1. Ti$_{2}$Mn$_{3}$Co (P6$_{3}$/mmc, No. 194): DFT-r2SCAN largest atomic moment 3.09 μB, magnetisation 1.04 T, size of the spin polarisation at Fermi level 14 %